Compound & Space group & Method & Result \\
\hline
InZnPt₂ & P4/mmm, No. 123 & r2SCAN & imaginary part of the interband dielectric function at 3 eV 13; imaginary part of the interband dielectric function at 5 eV 7.2 \\
RbIn4Br5 & I4/m & HSE06 & calculated Eg 2.26 eV \\